Computed values

At the transition-state theory on rev-vdW-DF2//r²SCAN+rVV10 (no better than guessing on published processes) level, the initial uptake of MoCl5 after the inhibitor ethanol (100 Pa; a layer with a one-molecule gap in each cell wherever it stays) on adsorbate-free Mo(110) against model SiOCH (methylated a-SiO<sub>2</sub>, 2.8 Si-bound CH<sub>3</sub> and 1.4 OH per square nanometre) (gas-phase precursor at a pressure of 10 Pa) (remark: this method missed its lab check on sticking probabilities; first steps on ideal surfaces, not a film's selectivity; one patch of a glass that a learned potential made; the slab may have a lower form; this approach missed its lab check on selectivity; uptake on Mo(110) is rough; uptake on SiOCH is rough) shows a decadic logarithm of the uptake rate ratio r(Mo(110))/r(SiOCH) at 250 °C of 4.2, a decadic logarithm of the uptake rate ratio r(Mo(110))/r(SiOCH) at 400 °C of 4.3 and a decadic logarithm of the uptake rate ratio r(Mo(110))/r(SiOCH) at 550 °C of 4.4.